{"formula": "yttrium sesquiselenide (Y2Se3)", "sg": "C2/c", "xc": "r2SCAN+rVV10", "average electron effective mass [m_e]": 0.43}
{"formula": "SrAl2Cm2O7", "sg": "I4/mmm", "xc": "r2SCAN", "average electron effective mass [m_e]": 1.60}
{"formula": "TlKSe3", "sg": "Cmc2_1", "xc": "r2SCAN+rVV10", "average electron effective mass [m_e]": 0.29}
{"formula": "AlAg2KF6", "sg": "R-3", "xc": "r2SCAN", "average electron effective mass [m_e]": 0.57}
{"formula": "ZrCuNaTe3", "sg": "Pnma", "xc": "r2SCAN+rVV10", "average electron effective mass [m_e]": 0.70}
{"formula": "PuScAcO6", "sg": "P-31c", "xc": "r2SCAN", "average electron effective mass [m_e]": 28.00}
{"formula": "C6H8N2O2S2", "sg": "P2_1/c", "xc": "r2SCAN+rVV10", "average electron effective mass [m_e]": 5.40}
{"formula": "Cm(CN2)Cl", "sg": "P2_1/m", "xc": "r2SCAN", "average electron effective mass [m_e]": 15.00}